Simulation summary

Calculations on Rh2BiAsS2 in P21, #4 with PET-OMat-S (machine-learned potential) yield a K_0 of 117 GPa.

With PET-OMat-S (machine-learned potential), we obtain for Pd3CoPtNi5 in Pm, #6 a K_0 of 187 GPa.

With DFT-PBEsol, we obtain for Ti4Se3S in C2, #5 a K_0 of 136 GPa.

With SevenNet-0 (machine-learned potential), we obtain for Zr2ScN in P63/mmc, #194 a K_0 of 94 GPa.

Calculations on Ca3SbBrCl2 in P4/mmm, #123 with DFT-PBEsol yield a K_0 of 35 GPa.

With MACE-MPA-0 (machine-learned potential), we obtain for BeZnHgSe3 in Cm, #8 a K_0 of 59 GPa.

Calculations on InSiO3 in P-31m, #162 with DFT-r2SCAN yield a K_0 of 133 GPa.

With SOGGA, we obtain for InGa3As3Sb in P3m1, #156 a K_0 of 61 GPa.

With MACE-MPA-0 (machine-learned potential), we obtain for MoWPt6Ge8 in R3, #146 a K_0 of 120 GPa.

Calculations on ZnInGaSe2Te2 in C2, #5 with DFT-r2SCAN yield a K_0 of 36 GPa.

Calculations on Ti3ZrO in Pm-3m, #221 with MACE-MPA-0 (machine-learned potential) yield a K_0 of 131 GPa.

With DFT-PBEsol, we obtain for LiNi3C in Pm-3m a K_0 of 181 GPa.

With SevenNet-0 (machine-learned potential), we obtain for CrB-type YSi in Cmcm a K_0 of 89 GPa.

Calculations on LaHfP2 in R-3m, #166 with AM05 yield a K_0 of 111 GPa.

With DFT-PBEsol, we obtain for Hf3V2In3 in Immm a K_0 of 123 GPa.

Calculations on Mg2Sb2O7 in C2/m, #12 with DFT-PBEsol yield a K_0 of 90 GPa.